Calculated properties

At the RPBE level, atomic Br adsorbed on bare NiSi(010), in the setting Pnma, whose b is the shortest axis (θ = 0.89 nm⁻²) (remark: the thin slab distorts; the surface is metastable, as it has a lower form) shows a min. d(Br–Si), adsorbate Br to surface Si of 2.30 Å.
According to rev-vdW-DF2, bromine adatom on the silicon-terminated Mo3Si(110) surface has a minimum bond length from adsorbed-species bromine to surface silicon of 2.46 Å and a minimum bond length from adsorbed-species bromine to surface molybdenum of 2.79 Å.